Formula	Symmetry	Theory	Bulk modulus [GPa]
Cd2Hg3SeTe4	C2, no. 5	PET-MAD-S 1.6 (machine-learned potential)	40
Ti6Zn7	R-3m	MACE-MPA-0 (machine-learned potential)	104